Calculated properties

We ran r2SCAN+rVV10 on Na5AuCl4 (space group I4/mmm) and found that its nearest-neighbour bond length d(Na–Cl) is 2.75 Å and its nearest-neighbour bond length d(Na–Au) is 2.82 Å.

When Ca$_3$Mn$_4$Si$_4$ (space group I$\bar{4}$3m, no. 217) is calculated with r²SCAN, the nearest-neighbour bond length d(Mn–Si) is 2.40 Å and the nearest-neighbour bond length d(Ca–Si) is 3.11 Å.

We ran r²SCAN on FeNiRh$_2$ (space group P4/mmm, no. 123) and found that its nearest-neighbour bond length d(Fe–Rh) is 2.60 Å and its nearest-neighbour bond length d(Ni–Rh) is 2.60 Å.

We ran r²SCAN on BiHf$_2$Ti$_3$ (space group Fmmm, no. 69) and found that its closest Ti–Ti contact distance is 2.65 Å, its nearest-neighbour bond length d(Ti–Bi) is 2.85 Å and its closest Hf–Hf contact distance is 2.89 Å.

When Tm3Pd4Ge4 (space group Immm) is calculated with r²SCAN, the nearest-neighbour bond length d(Pd–Ge) is 2.54 Å and the nearest-neighbour bond length d(Tm–Ge) is 2.97 Å.

We ran r²SCAN on IrK$_3$O$_6$Zn$_2$ (space group C2/m, no. 12) and found that its nearest-neighbour bond length d(Ir–O) is 1.99 Å, its nearest-neighbour bond length d(Zn–O) is 2.15 Å and its nearest-neighbour bond length d(K–O) is 2.61 Å.

We ran r²SCAN on Al$_2$O$_{12}$Se$_4$Sr (space group P$\bar{1}$, no. 2) and found that its nearest-neighbour bond length d(Se–O) is 1.69 Å, its nearest-neighbour bond length d(Al–O) is 1.87 Å and its nearest-neighbour bond length d(Sr–O) is 2.56 Å.

When Al$_9$Ir$_3$La$_2$ (space group Cmcm, no. 63) is calculated with r²SCAN, the nearest-neighbour bond length d(Ir–Al) is 2.61 Å and the nearest-neighbour bond length d(La–Al) is 3.10 Å.

We ran r2SCAN+rVV10 on C$_3$H$_{10}$NO$_3$P (space group P2$_1$, no. 4) and found that its nearest-neighbour bond length d(H–O) is 1.00 Å, its nearest-neighbour bond length d(H–N) is 1.03 Å, its nearest-neighbour bond length d(C–H) is 1.09 Å and its nearest-neighbour bond length d(P–O) is 1.50 Å.

We ran r²SCAN on Ce$_2$GaRh$_2$ (space group C2/c, no. 15) and found that its nearest-neighbour bond length d(Rh–Ga) is 2.58 Å and its nearest-neighbour bond length d(Ce–Rh) is 2.75 Å.

We ran r²SCAN on FrPaF6 (space group R-3) and found that its nearest-neighbour bond length d(Pa–F) is 2.10 Å and its nearest-neighbour bond length d(Fr–F) is 3.17 Å.

We ran r²SCAN on As$_2$PuZr (space group R$\bar{3}$m, no. 166) and found that its nearest-neighbour bond length d(Zr–As) is 2.76 Å and its nearest-neighbour bond length d(Pu–As) is 2.90 Å.

When La$_2$Rh$_2$Zn$_{15}$ (space group R$\bar{3}$m, no. 166) is calculated with r²SCAN, the closest Zn–Zn contact distance is 2.51 Å, the nearest-neighbour bond length d(Rh–Zn) is 2.71 Å and the nearest-neighbour bond length d(La–Rh) is 2.92 Å.

When NiIn2SnTe (space group P4/mmm) is calculated with r2SCAN+rVV10, the nearest-neighbour bond length d(Ni–Sn) is 2.45 Å, the nearest-neighbour bond length d(Ni–In) is 2.51 Å and the nearest-neighbour bond length d(In–Te) is 3.51 Å.

When CaCl$_4$CsCu (space group P2$_1$/m, no. 11) is calculated with r2SCAN+rVV10, the nearest-neighbour bond length d(Cu–Cl) is 2.26 Å, the nearest-neighbour bond length d(Ca–Cl) is 2.68 Å and the nearest-neighbour bond length d(Cs–Cl) is 3.24 Å.

When Ti2MnRh3 (space group P4/mmm) is calculated with r²SCAN, the nearest-neighbour bond length d(Ti–Rh) is 2.61 Å and the nearest-neighbour bond length d(Mn–Rh) is 2.70 Å.

We ran r²SCAN on Ag$_7$Ga$_5$Y (space group Imm2, no. 44) and found that its closest Ga–Ga contact distance is 2.63 Å, its nearest-neighbour bond length d(Ag–Ga) is 2.67 Å, its closest Ag–Ag contact distance is 2.83 Å and its nearest-neighbour bond length d(Y–Ag) is 3.13 Å.

We ran r2SCAN+rVV10 on Br$_6$GeNa$_2$Zn (space group R3, no. 146) and found that its nearest-neighbour bond length d(Zn–Br) is 2.33 Å, its nearest-neighbour bond length d(Ge–Br) is 2.55 Å and its nearest-neighbour bond length d(Na–Br) is 2.90 Å.

We ran r²SCAN on AgScZn$_2$ (space group Fm$\bar{3}$m, no. 225) and found that its nearest-neighbour bond length d(Ag–Zn) is 2.77 Å and its nearest-neighbour bond length d(Sc–Zn) is 2.77 Å.

We ran r²SCAN on CdLiO$_3$Tl (space group P2$_1$/m, no. 11) and found that its nearest-neighbour bond length d(Li–O) is 2.06 Å, its nearest-neighbour bond length d(Tl–O) is 2.21 Å and its nearest-neighbour bond length d(Cd–O) is 2.25 Å.

We ran r2SCAN+rVV10 on AsS$_2$SeSn$_4$ (space group P2/m, no. 10) and found that its nearest-neighbour bond length d(Sn–S) is 2.86 Å, its nearest-neighbour bond length d(Sn–As) is 2.88 Å and its nearest-neighbour bond length d(Sn–Se) is 2.94 Å.

We ran r2SCAN+rVV10 on C$_5$H$_8$N$_4$O$_3$ (space group P2$_1$, no. 4) and found that its nearest-neighbour bond length d(H–N) is 1.01 Å, its nearest-neighbour bond length d(C–H) is 1.08 Å, its nearest-neighbour bond length d(O–N) is 1.24 Å and its nearest-neighbour bond length d(C–N) is 1.34 Å.

We ran r2SCAN+rVV10 on CaCe$_2$K$_3$S$_6$ (space group C2/m, no. 12) and found that its nearest-neighbour bond length d(Ce–S) is 2.79 Å, its nearest-neighbour bond length d(Ca–S) is 2.86 Å and its nearest-neighbour bond length d(K–S) is 3.16 Å.

We ran r2SCAN+rVV10 on Ba$_2$BrN (space group R3m, no. 160) and found that its nearest-neighbour bond length d(Ba–N) is 2.77 Å and its nearest-neighbour bond length d(Ba–Br) is 3.42 Å.